[PET-OMAD-S (machine-learned potential)] intermetallic Ta2NbWRu2 (space group Cmmm) (remark: without LO-TO splitting): highest Γ-point phonon frequency = 229 cm^-1
[r²SCAN] Al3P2Bi (space group P-4m2) (remark: without LO-TO splitting): highest Γ-point phonon frequency = 437 cm^-1
[PET-OMat-S (machine-learned potential)] In2AlAsSb2 (space group P3m1), -1% equibiaxial strain in (0001) (remark: without LO-TO splitting): highest Γ-point phonon frequency = 331 cm^-1
[r²SCAN] intermetallic LiPd2Sn (space group Fm-3m) (remark: without LO-TO splitting): highest Γ-point phonon frequency = 343 cm^-1